Formula, Symmetry, Theory, Average volume per atom [A^3/atom]
Ir15Os3W14, Pm, DFT-r2SCAN, 14.8
RuNi2Ta, Ama2, DFT-r2SCAN, 12.9
K2LiGdH6, Fm-3m, r²SCAN+rVV10, 15.6
Al2GaSe3, P63/mcm, r²SCAN+D4, 25.0
Y2Sc2O6H2Se, P63/mmc, vdW-DF-cx, 12.5
Mo6AuLa3O24, P1, r²SCANh, 15.3
CuNaK2GeSi3, Pmn21, DFT-r2SCAN, 26.8
GaBeMg, Pnma, DFT-r2SCAN, 14.9